[HSE06 on r²SCAN geometries] amorphous InGaZnO4 (cooled at 3 K/ps), O atom (bonded to 2 In and 2 Ga; 2.77 Å from the defect) at interstitial H (charge -1; as a hydroxyl; nearest metals Zn at 2.5 Å, In at 2.6 Å, In at 2.7 Å, In at 2.7 Å and In at 2.7 Å) (remark: such values missed their lab check; a learned potential made the glass; metals trap two of the electrons, and in HSE06 such forms are almost never as stable as charge +1; includes a lasting rearrangement of the glass): quadrupole coupling C_Q of ¹⁷O = -1.67 MHz
[PBE0-D3(BJ)//ωB97X-D3(BJ)] homogeneous gas reaction in which IrH(CO)3 oxidatively adds Si2H6 to afford IrH(SiH3)2(CO)3 (remark: the same calculation in ωB97M-V missed its lab check on transition metals' reaction enthalpies): reaction enthalpy at 298 K = -150.7 kJ/mol
[hybrid DFT (HSE06)] beta-Si3N4 (P63/m), Ir_Si center, charge -1, spin 1, about Cs symmetry, nucleus: Si with 4 N at 1.67 to 1.79 Å, 2.8 Å from the atom with the most spin (remark: the ground state is unsure; the isotropic part lacks core polarization): isotropic ²⁹Si hyperfine coupling a = 4.43 MHz, axial ²⁹Si hyperfine coupling b (A∥ = a + 2b) = -0.79 MHz
[r²SCAN molecular dynamics] I-modified Cu(111) (4.6 I nm⁻² added to the bare surface), recoil ejection of CuI from the surface, outward normal recoil on the CuI moiety as a whole, bridging ligands shared with neighbours included, surface coordination 9 Cu-Cu/2 I-Cu, Cu 2.22 Å down from the highest atom, 0.66 nm² surface cell, 0 K, 6.109 eV, one trajectory: largest displacement in the slab (as the CuI comes clear) = 2.53 Å
[r²SCAN molecular dynamics] Si(100)-2×1 fully covered by F-Si-Si-F dimers, one impact of a neutral 25 eV Kr atom, incident along the surface normal, on a trajectory passing 1.31 Å from the Si atom 2.5 Å below the top and 0.63 Å from the Si atom 3.9 Å below the top, substrate at 0 K (remark: not checked against measurements; one trajectory, not a mean): relaxed depth of the Kr that stays (below the host's highest atom, negative above it) = 2.5 Å, distance from the Kr that stays to the nearest Si atom (after relaxing) = 2.57 Å, number of the slab's bonds left broken (between the atoms that remain, after relaxing) = 3, number of new bonds in the slab (between the atoms that remain, after relaxing) = 2
[DFT (r2SCAN)] ordered Hf0.5Zr0.5O2 (P21), Be_Zr center, alloy with an ordered atomic arrangement (remark: this charge state isn't settled): distance from the Be atom to its nearest neighbour, O (charge +3) = 1.66 Å, displacement of the Be atom from the lattice site (charge +3) = 0.84 Å, distance from the Be atom to its nearest neighbour, O (charge +2) = 1.67 Å, displacement of the Be atom from the lattice site (charge +2) = 0.62 Å, distance from the Be atom to its nearest neighbour, O (charge -1) = 1.54 Å, displacement of the Be atom from the lattice site (charge -1) = 1.08 Å
[rev-vdW-DF2//r²SCAN+rVV10] AlN(10-10) surface terminated by one NH2 per top-layer Al and one H per top-layer N, reaction N-H* + AlHMe2 → N-AlMe2* + H2 (first ligand exchange), 0.93 nm² surface cell (remark: r2SCAN+rVV10 missed its lab check on barriers): activation barrier (from the adsorbed state) = 0.79 eV, transition-state energy (relative to the separated reactants) = -0.72 eV, reverse barrier (from an intermediate) = 0.18 eV
[optB88-vdW//rev-vdW-DF2] NH2 on Mo(110) with 6.2 preadsorbed I atoms per nm², surface cell area 1.12 nm² (remark: the same calculation in rev-vdW-DF2 missed its lab check on clean surfaces): formation energy (against NH3(g) and H2(g)) = -0.88 eV, change in adsorption energy from the clean surface (positive if weaker) = 0.38 eV
[rev-vdW-DF2] reaction Ir(EtCp)(cod)* → Ir(cyclo[CCH2CH2CHCHCH2CH2CH])(EtCp)* + H* on Ir(111) precovered with 5.6 CO per nm², 1.61 nm² cell, cod: 1,5-cyclooctadiene (remark: this method missed its lab check on clean surfaces' barriers; the barrier may be too high, as the path starts above the reactants' lowest state; any barrier to entering the layer is left out): energy of the transition state relative to the gas-phase reactant = -0.32 eV
[hybrid DFT (HSE06)] MgO, Zr_Mg center, charge 0, spin 1, about D4h symmetry, nucleus: Mg with 6 O at 2.10 to 2.13 Å, 3.0 Å from the atom with the most spin, mean of 8 alike: quadrupole coupling eQVzz/h of ²⁵Mg = 1.28 MHz, field-gradient asymmetry η = 0.31, net spin on the atom (in its Voronoi cell) = 0.018 electrons, net d spin on the atom (in its PAW sphere) = 0.002 electrons
[ωB97X-D3(BJ)] the gas-phase protolysis Sc(MeCp)3 + HCOOH → Sc(HCOO)(MeCp)2 + MeCpH, MeCpH: 1-methylcyclopentadiene: Sc-O distance (new bond in the first product) = 2.19 Å, Sc-O Mayer bond order (new bond in the first product) = 1.06, Hirshfeld charge on the Sc in the first product = 0.43 e, H-C distance (new bond in the second product) = 1.11 Å, H-C Mayer bond order (new bond in the second product) = 0.92
[r²SCAN+rVV10] non-polar orthorhombic (Pbcn) Hf0.5Zr0.5O2 with S on 1.56% of the anion sites, stress-free, Hf16Zr16O63S SQS supercell, one configuration: effective coordination number of Hf = 5.8, mean bond length of Hf = 2.082 Å, effective coordination number of Zr = 5.7, mean bond length of Zr = 2.102 Å, effective coordination number of O = 2.9, mean bond length of O = 2.090 Å
[DFT (r2SCAN)] amorphous In-Zn oxide (In:Zn = 2:1), O atom (bonded to 3 In and 1 Zn; 2.80 Å from the defect) at interstitial H (charge +1; as a hydroxyl; nearest metals Zn at 2.4 Å, Zn at 2.5 Å, Zn at 2.5 Å, In at 2.8 Å and Zn at 2.9 Å) (remark: such values missed their lab check; a learned potential made the glass; the sign means little, as η is near 1): quadrupole coupling C_Q of ¹⁷O = -2.84 MHz, field-gradient asymmetry η = 0.91
[r²SCAN+rVV10] fluorinated (110) surface of rutile TiO2 carrying 5.2 F/nm² in terminal positions and 5.2 F/nm² in bridging positions, etch step *TiF + HCl(g) → *TiF-Cl + H (on 1 O) (HCl splitting its H-Cl bond), 1.15 nm² surface cell (remark: sensitive to the slab's thickness; the surface is metastable, as it has a lower form): length of the new Ti-Cl bond in the product = 2.30 Å
[r²SCAN+rVV10//rev-vdW-DF2] cyclo[C(CH3)N(CH3)SiH2N(CH3)](ads) → cyclo[C(CH3)N(CH3)SiHN(CH3)](ads) + H(ads) on Ni/Si-terminated NiSi(010), axes ordered b < a < c (remark: not checked against measurements): reaction energy (each species adsorbed separately) = -0.37 eV
[r²SCAN ΔSCF on r²SCAN+rVV10 geometries] hydroxylated monoclinic ZrO2(-111), with 4.5 bridging OH per nm², C atom (bonded to H, N and C) of intact adsorbed pyrrole, coverage 0.75 per nm² (remark: not checked against measurements): core-level C 1s binding-energy shift (relative to C bonded to H, N and C in gaseous pyrrole) = -0.76 eV, initial-state part of the C 1s shift (relative to C bonded to H, N and C in gaseous pyrrole) = 0.50 eV, final-state (screening) part of the C 1s shift (relative to C bonded to H, N and C in gaseous pyrrole) = -1.26 eV
[LAK with a full core hole on r²SCAN geometries] amorphous Ga-Zn-O with Ga:Zn = 5:1, O atom (of a hydroxyl; neighbours Ga at 2.03 Å (which has 4 O), Ga at 2.10 Å (5 O), Zn at 2.36 Å (5 O); H at 0.981 Å; 0.98 Å from the defect) at interstitial H (charge +1; as a hydroxyl; nearest metals Ga at 2.4 Å, Ga at 2.4 Å, Ga at 2.5 Å, Ga at 2.9 Å and Zn at 3.1 Å) (remark: such values missed their lab check; a learned potential made the glass): shift of the onset of the O K-edge absorption (relative to the same atom without the defect) = 1.83 eV, shift of the centroid of the O K-edge absorption (relative to the same atom without the defect) = 0.71 eV
[DFT (r2SCAN)] amorphous InGaZnO_x (In/Ga/Zn molar ratio 1/3/6), O atom (bonded to 1 In, 1 Ga and 2 Zn; 2.71 Å from the defect) at interstitial H (charge -1; as H on metal; nearest metals Ga at 1.6 Å, Ga at 2.0 Å, Ga at 2.9 Å, In at 3.0 Å and Zn at 3.3 Å) (remark: not checked against measurements; a learned potential made the glass; usually not the lowest form at this charge; without the cell's charged background, about 0.2 eV higher per unit of positive charge; with the core hole its sign may differ): initial-state O 1s binding-energy shift (relative to its element's mean in the defect-free film) = 0.31 eV, initial-state O 1s binding-energy shift (relative to the same atom without the defect) = 0.17 eV
[DD-PBE0 on HSE06 geometries] GaAs, Co_Ga center, charge -1, spin 3/2, about Td symmetry, nucleus: Co with 4 As at 2.42 Å, part of the defect and with the most spin: net spin on the atom (in its Voronoi cell) = 2.327 electrons
[r²SCAN+rVV10 with HSE06 band edges + a hydrogenic model with r²SCAN's band mass] ordered AlSb0.75As0.25 (P-43m), Be_Al center, alloy with ordered site occupancies, growth conditions best suited to forming the defect, μ_Be − μ_Be(elemental) = 0 eV, μ_Al − μ_Al(elemental) = -0.48 eV (remark: not checked against measurements): formation energy with Fermi level at valence band top (charge 0) = 0.97 eV
[PBEsol ΔSCF on r²SCAN+rVV10 geometries] monoclinic HfO2(001) after amination, with bridge-bonded NH2 at 3.8 nm⁻² and bridge-bonded OH at 3.8 nm⁻², C atom (in C5HF6O2; bonded to 3 F and C; one of 2 alike) of reacted hexafluoroacetylacetone (enol) (split into C5HF6O2 (on Hf) and H (on O)), adsorption density 0.95 nm⁻² (remark: not checked against measurements; the surface is metastable, as it has a lower form; other products may be lower; less sure, as electrons probably drifted into a level that the hole pulls down): core-level C 1s binding-energy shift (relative to C bonded to 3 F and C in gaseous Hhfac, a mean over 2 such atoms) = -2.17 eV
[rev-vdW-DF2 with HSE06 band edges] cubic BAs (F-43m), K_i center, atoms exchanged with reservoirs of the pure elements (remark: a lower state may be missing; not checked against measurements): formation energy with Fermi level in mid gap = 8.83 eV, most stable charge with Fermi level in mid gap = 1 e
[r²SCAN-D4/SMD//B3LYP-D4] HF-mediated scission of the Si–O bond of Si(C6H5)(OH)2-OSiH3, a cluster model of a low-κ film or a silane monolayer, in water, associative pathway, 3 additional explicit waters, etchant concentration 1 mol/L (remark: this method missed its lab check; the change with temperature is unreliable): log10 of the Eyring rate per bond in s⁻¹ (80 °C, 1 mol/L of etchant) = 4.2
[r²SCAN+rVV10] cristobalite-like GeSe2 (I-42d), Ba_Ge center (remark: this charge state isn't settled): Bader charge of the Ba atom (defect charge +2) = 1.48 e, Bader charge of the Ba atom (defect charge +1) = 1.47 e, Bader charge of the Ba atom (defect charge 0) = 1.44 e, Bader charge of the Ba atom (defect charge -2) = 1.40 e
[DFT-PBEsol] Ba-substituted Pbca Hf0.25Zr0.75O2 (antipolar orthorhombic), Ba/(all cations) = 6.25%, compensating O vacancy site fraction = 3.12%, stress-free, Zr23Hf7Ba2O62 SQS supercell, one configuration (remark: not checked against measurements): shortest edge of the pseudocubic cell = 5.014 Å, middle edge of the pseudocubic cell = 5.130 Å, longest edge of the pseudocubic cell = 5.285 Å
[hybrid DFT (HSE06)] tetragonal SrTiO3, substitutional vanadium impurity at the Ti site, charge -1, spin 1, about C1 symmetry, nucleus: O with 1 Ti at 1.92 Å, 1 V at 1.97 Å and 3 Sr at 2.66 to 2.84 Å, 1.97 Å from the atom with the most spin (remark: some of the distortion may be the host's own): principal ¹⁷O hyperfine value (smallest in size) = 0.63 MHz, principal ¹⁷O hyperfine value (middle in size) = 4.08 MHz, principal ¹⁷O hyperfine value (largest in size) = 5.94 MHz, core-polarization part of the isotropic ¹⁷O hyperfine coupling = -0.64 MHz
[HISS] interstitial O atom near the interface of a Si2N2O layer on Si(001), interface 2, 0.6 Å deep in Si, 2 bonded Si neighbours when charged 0, 2 when charged -2 (remark: one site in one model; a metastable level in HSE06; its rebonding leaves an atom further out short of a bond; the defect moves or rebonds away from this site; the same calculation in HSE06 missed its lab check): transition level above valence band of Si (-1/-2) = 0.06 eV
[DFT (r2SCAN)] amorphous In-Ga-O with In:Ga = 2:1, O atom (bonded to 3 In; 3.39 Å from the defect) at an O vacancy holding one H (charge -1; as H on metal; the missing O was bonded to 1 In and 2 Ga; nearest metals In at 1.5 Å, Ga at 2.1 Å, Ga at 2.1 Å, In at 3.2 Å and Ga at 3.4 Å) (remark: such values missed their lab check; a learned potential made the glass; the structure isn't a minimum in HSE06; it may ionize in a larger cell; metals trap two of the electrons, and in HSE06 such forms are almost never as stable as charge +1): quadrupole coupling C_Q of ¹⁷O = 5.38 MHz, field-gradient asymmetry η = 0.30
[r²SCAN+rVV10] α-cristobalite SiO2(101) surface with 4.9 single silanol groups per nm², band of the bend of OH bonded to Hf and Si (mixed with the Si-O stretch of OH bonded to Si; one mode per cell) at the reacting site after the step O-Hf(OMe)3* → O-HfH(OMe)2* + H2C=O (earlier: Hf(OMe)4 monomer binds at O-H and loses OMe as MeOH), cell area 1.6 nm² (remark: such values missed their lab check in r2SCAN+rVV10; the product may have lower forms): harmonic wavenumber = 986 cm-1
[LAK on r²SCAN geometries] MgZnO2:Sb (space group Pmc2₁) with Sb substituting 6.25% of Zn, [Sb_Zn] = 1.3×10²¹ cm⁻³, ordered alloy, charge-neutral dopants repeated periodically, cell at the pristine-host r2SCAN lattice, dopant site symmetry m (Cs), spin-orbit omitted (remark: not checked against measurements; another form is close in energy, and other methods may prefer it): shift of the valence band edge on doping (aligned at the host's cores) = -0.020 eV, spectral weight kept by the valence band edge = 82 %, share of the valence band edge on Sb = 0.0 %, shift of the conduction band edge on doping (aligned at the host's cores) = 0.347 eV, spectral weight kept by the conduction band edge = 77 %, share of the conduction band edge on Sb = 8.9 %
[DFT (r2SCAN)] rutile GeO2 (P42/mnm), Ag on Ge's site, charge +1, atom: Ge with 6 O at 1.86 to 1.90 Å, 3.5 Å from the defect: Bader charge of Ge (ground state) = 2.59 e, change in the Bader charge of Ge (from the perfect crystal) = 0.01 e
[PBEsol on HSE06 geometries] α-Al2O3, Sc_Al center, charge +1, spin 1/2, about C1 symmetry, nucleus: Al with 5 O at 1.78 to 1.97 Å, 2.4 Å from the atom with the most spin (remark: the isotropic part lacks core polarization): isotropic ²⁷Al hyperfine coupling a = -6.04 MHz, axial ²⁷Al hyperfine coupling b (A∥ = a + 2b) = 0.66 MHz